{"compound": "BaSr7Ti8O24", "space_group": "Pm-3m", "system": "Na substituting for Sr (site 3 of 3), 1 in 7", "method": "r²SCAN", "lattice parameter a [Å]": 7.837, "relative change in volume per atom [%]": -0.409}